Simulation summary

HSE06 (relaxed in HSE06) run on Cl on O's site in amorphous In-Ga-Zn oxide (In:Ga:Zn = 2:2:1) (remark: a learned potential made the glass; not checked against measurements; a lower hop is often missed; one hop doesn't show how mobile it is; the sites that gave a value needn't be typical) finished: σ over sites of the minimum single-hop migration barrier, Cl at q = +1 = 0.49 eV
HISS run on interstitial O in amorphous In-Zn oxide (In:Zn = 1:5) (remark: a learned potential made the glass; not checked against measurements; it may sooner change its charge at most sites; a lower hop is often missed) finished: standard deviation over sites of the lowest single-hop barrier (charge -2, the spare oxide ion moves on) = 0.39 eV, standard deviation over sites of the lowest single-hop barrier (charge 0, the O-O bond passes to another pair of O) = 0.24 eV
DFT (r2SCAN) run on F_i in amorphous InGaZnO4 with a low mass density of 5.24 g/cm³ (remark: a learned potential made the glass; not checked against measurements; a lower hop is often missed; one hop doesn't show how mobile it is) finished: σ over sites of the minimum single-hop migration barrier, F at q = -1 = 0.44 eV
DFT (r2SCAN) run on fluorine substituting for oxygen in amorphous indium gallium zinc oxide (In:Ga:Zn = 2:1:3) (remark: a learned potential made the glass; not checked against measurements; a lower hop is often missed; one hop doesn't show how mobile it is) finished: σ over sites of the minimum single-hop migration barrier, F at q = +1 = 0.76 eV
HISS run on oxygen vacancy in amorphous In–W–Zn–O (In:W:Zn = 3:1:2) (remark: a learned potential made the glass; not checked against measurements; in r2SCAN it would probably ionise first at most sites; a larger cell would probably lower r2SCAN's barrier at some sites) finished: SD over sites of the lowest one-hop vacancy diffusion barrier, charge state 0 = 0.81 eV
HSE06 (relaxed in HSE06) run on interstitial H in amorphous In-Al oxide (In:Al = 2:1) (remark: a learned potential made the glass; not checked against measurements) finished: site-to-site standard deviation of the minimum single-hop proton migration barrier to another O, q = +1 = 0.21 eV
HISS run on a-Ga2O3 with interstitial O (remark: a learned potential made the glass; not checked against measurements; it may sooner change its charge at most sites; a lower hop is often missed) finished: standard deviation over sites of the lowest single-hop barrier (charge 0, the O-O bond passes to another pair of O) = 0.29 eV
DFT (r2SCAN) run on O interstitial in 5:1:6 (In:Ga:Zn) amorphous In-Ga-Zn oxide (remark: a learned potential made the glass; not checked against measurements; it may sooner change its charge at most sites; a lower hop is often missed) finished: standard deviation over sites of the lowest single-hop barrier (charge 0, the O-O bond passes to another pair of O) = 0.31 eV